First-principles data

formula  case  theory  remark  initial-state Zn 1s binding-energy shift (relative to its element's mean in the defect-free film) [eV]  initial-state Zn 1s binding-energy shift (relative to the same atom without the defect) [eV]
amorphous Ga-Zn oxide (Ga:Zn = 1:2)  Zn atom (bonded to 4 O; 3.81 Å from the defect) at an O vacancy holding one H (charge +1; as H on metal; the missing O was bonded to 1 Ga and 3 Zn; nearest metals Ga at 1.8 Å, Zn at 2.3 Å, Zn at 2.4 Å, Zn at 2.5 Å and Zn at 3.6 Å)  r2SCAN meta-GGA  not checked against measurements; a learned potential made the glass; without the cell's charged background, about 0.2 eV higher per unit of positive charge; with the core hole its sign may differ  -0.14  -0.10